Ti5NbN6 (space group P-3m1) (uniaxially strained by +0.75% along [1-100]) was studied in GFN1-xTB (tight binding), where its atomic volume equals 8.6 Å³/atom. Within DFT (PBEsol), ordered Mg0.25Zn0.75O (space group P3m1) (uniaxially strained by -1% along [0001]) is found to have an atomic volume of 11.8 Å³/atom. Si5Ge3 (space group P-43m) was studied in PET-OMat-S (machine-learned potential), where its atomic volume equals 21.5 Å³/atom. RuIrSi4 (space group P4/mmm) was studied in PET-OMat-S (machine-learned potential), where its atomic volume equals 15.6 Å³/atom.